formula & system & functional & remark & result \\
\hline
hydroxylated anatase TiO$_2$(001) surface (4.7 terminal OH/nm²) & Cl atom (bonded to Si; one of 2 alike) of intact adsorbed SiCl4, adsorbate coverage of 0.78 per nm² & r2SCAN+rVV10 & the real surface's full reconstruction is left out & d_Cl-Si 2.04 Å; perpendicular height above the outermost heavy atom of the adsorbate-free substrate 2.0 Å \\
two layers of pseudomorphic Cu on Mo(110) & - & r2SCAN+rVV10 & the added element's arrangement is assumed & E$_{vac}$ − E$_F$ 4.33 eV \\